DFT results

With r²SCAN, we obtain for Ga$_2$MgY$_2$ in #127 a bandwidth of hyperbolic dispersion of 0.00 eV, a C*$_{ab}$ of 2, a color coordinate L* of 74, a smallest principal plasma frequency ħω_p of 2.85 eV, a LSPR quality factor −ε′/ε″ (λ = 800 nm) of 0.22 and a R(800 nm) of 51 %.
Calculations on ZnPt$_2$Sc in #225 with r²SCAN yield a bandwidth of hyperbolic dispersion of 0.00 eV, a C*$_{ab}$ of 26, a color coordinate L* of 79, a red–green coordinate a* of 9, a CIE b* of 24 and a smallest principal plasma frequency ħω_p of 7.16 eV.
Calculations on Bi$_5$F in #119 with r2SCAN+rVV10 yield a bandwidth of hyperbolic dispersion of 0.37 eV, a C*$_{ab}$ of 2, a color coordinate L* of 97, a red–green coordinate a* of -1, a CIE b* of -1 and a smallest principal plasma frequency ħω_p of 2.30 eV.
Calculations on RhK$_3$As in #129 with r²SCAN yield a bandwidth of hyperbolic dispersion of 0.00 eV, a C*$_{ab}$ of 2, a color coordinate L* of 59, a red–green coordinate a* of 0.00, a CIE b* of 2 and a smallest principal plasma frequency ħω_p of 1.40 eV.